Simulation summary

When cubic AsCu7 in Fm-3m, no. 225 is calculated with DFT (r2SCAN), the NN Cu–As separation is 2.58 Å and the d_NN(Cu–Cu) is 2.58 Å. When monoclinic GaI4V in P2/m, no. 10 is calculated with r²SCAN+U+rVV10, the NN V–I separation is 2.83 Å and the NN Ga–I separation is 2.94 Å. When rhombohedral BaCuGaIr in R3m, no. 160 is calculated with DFT (r2SCAN), the NN Ir–Ga separation is 2.52 Å, the NN Cu–Ga separation is 2.56 Å and the NN Ba–Cu separation is 3.06 Å. We ran r²SCAN+U on tetragonal CuMgO2 in I41/amd, no. 141 and found that its NN Cu–O separation is 1.98 Å and its NN Mg–O separation is 2.08 Å. We ran DFT (r2SCAN) on LaRh3Pt2 in P6/mmm and found that its NN Rh–Pt separation is 2.66 Å and its NN La–Pt separation is 3.08 Å. We ran DFT (r2SCAN) on Heusler AlPd2Sc and found that its NN Pd–Al separation is 2.75 Å and its NN Sc–Pd separation is 2.75 Å. When tetragonal CFePtSc2 in P4/mmm, no. 123 is calculated with DFT (r2SCAN), the NN Fe–C separation is 1.82 Å, the NN Sc–C separation is 2.27 Å and the NN Sc–Pt separation is 2.91 Å. We ran DFT (r2SCAN) on triclinic AlGaMo in P1, no. 1 and found that its NN Ga–Al separation is 2.58 Å, its NN Mo–Al separation is 2.63 Å and its NN Mo–Ga separation is 2.64 Å. We ran r²SCAN+rVV10 on triclinic Ag2I8InPa in P-1, no. 2 and found that its NN Ag–I separation is 2.76 Å, its NN Pa–I separation is 2.93 Å and its NN In–I separation is 3.28 Å. We ran DFT (r2SCAN) on monoclinic Se4TiZr2 in C2/m, no. 12 and found that its NN Ti–Se separation is 2.62 Å and its NN Zr–Se separation is 2.69 Å. When LiBiCu2F8 in I422 is calculated with r²SCAN+U, the NN Cu–F separation is 1.90 Å, the NN Li–F separation is 2.30 Å and the NN Bi–F separation is 2.35 Å. We ran DFT (r2SCAN) on orthorhombic As3CoMn3Rh2 in Amm2, no. 38 and found that its NN Co–As separation is 2.32 Å, its NN Rh–As separation is 2.45 Å and its NN Mn–As separation is 2.57 Å. We ran DFT (r2SCAN) on Ti2Fe2Cu2GaAl in P-4m2 and found that its NN Cu–Al separation is 2.57 Å, its NN Ti–Cu separation is 2.57 Å, its NN Ti–Fe separation is 2.57 Å and its NN Fe–Ga separation is 2.58 Å. When orthorhombic FeRh3 in Cmmm, no. 65 is calculated with DFT (r2SCAN), the NN Fe–Rh separation is 2.66 Å and the d_NN(Rh–Rh) is 2.66 Å. We ran r²SCAN+rVV10 on triclinic C10H16O4 in P-1, no. 2 and found that its NN H–O separation is 0.98 Å, its NN C–H separation is 1.09 Å, its NN C–O separation is 1.40 Å and its d_NN(C–C) is 1.52 Å. We ran r²SCAN+rVV10 on Na2LiGaI4 in P2/m and found that its NN Li–I separation is 3.09 Å, its NN Na–I separation is 3.14 Å and its NN Ga–I separation is 3.22 Å.